Simulation summary

GGA-PBEsol gives the (11-20) surface of Eu2H3Br in P-3m1 (7.9 Å film) a net moment of 2.33 μB/atom.
HSE gives cubic AlCo2Ru in Fm-3m a net moment of 1.23 μB/atom.
GGA-PBEsol gives monoclinic SnBi2FeO6 in P21/c a net moment of 0.40 μB/atom.
r²SCAN gives orthorhombic FeTaHf2 in Fmmm a net moment of 0.23 μB/atom.
Experimentally, NbCo2Al (Fm-3m) has a saturation moment per atom of 0.338 μB (at 4.2 or 5 K). optPBE-vdW predicts that Heusler NbCo2Al in Fm-3m has a net moment of 0.50 μB/atom.
GGA-PBEsol gives orthorhombic Fe4Mn in Fmmm a net moment of 1.84 μB/atom.
BEEF-vdW predicts that orthorhombic NiFeCo2 in Pmm2 has a net moment of 1.60 μB/atom.
EV93 gives rhombohedral CuNi in R-3m a net moment of 0.22 μB/atom.
HSE predicts that a (1 1 0)-oriented eta-manganese(II) nitride surface (7.9 Å slab) (remark: not the ground state) has a net moment of 2.52 μB/atom.
BEEF-vdW gives a (1 1 0)-oriented cubic Al2IrCr surface in Fm-3m (6.4 Å slab) a net moment of 0.86 μB/atom.
vdW-DF2 gives the (110) surface of Fe2CoNi in Pmmm (4.0 Å film) a net moment of 1.95 μB/atom.
DFT-LDA gives a (1 1 0)-oriented tetragonal NiPt4Co4 surface in I4/mmm (11.2 Å slab) a net moment of 1.03 μB/atom.
DFT-LDA gives monoclinic AgCr2S4 in C2/m a net moment of 0.71 μB/atom.
DFT-LDA gives monoclinic Ru3Cu2O8 in C2/m a net moment of 0.08 μB/atom.
HSE predicts that a (10-10)-oriented hexagonal NiCsI3 surface in P63/mmc (6.8 Å slab) (remark: not the ground state) has a net moment of 0.40 μB/atom.
GGA-PBEsol predicts that a (1 0 0)-oriented tetragonal Ni4Co3V surface in I4/mmm (3.4 Å slab) has a net moment of 0.60 μB/atom.
GGA-PBEsol gives a (1 1 0)-oriented cubic AlMnCrTi surface in F-43m (8.4 Å slab) a net moment of 1.01 μB/atom.
PBEsol+SOC predicts that the (110) surface of Mg3VRh4 in P4/mmm (4.3 Å film) has a net moment of 0.00 μB/atom.
LDA+U gives a two-dimensional crystal of orthorhombic plutonium triiodide in Cmcm (layer count 1) a net moment of 1.25 μB/atom.
LDA+U predicts that monoclinic VTa2O6 in C2/m has a net moment of 0.33 μB/atom.
r²SCAN gives orthorhombic AlTiO3 in Pnma a net moment of 0.20 μB/atom.
r²SCAN predicts that NpAu2Ge2 in Fmmm (remark: not the ground state) has a net moment of 0.80 μB/atom.
HSE predicts that orthorhombic NiPd3Fe2Mn2 in F222 has a net moment of 2.09 μB/atom.
BEEF-vdW predicts that a (11-20)-oriented trigonal Cu2Ni3Co surface in P3m1 (7.4 Å slab) has a net moment of 0.58 μB/atom.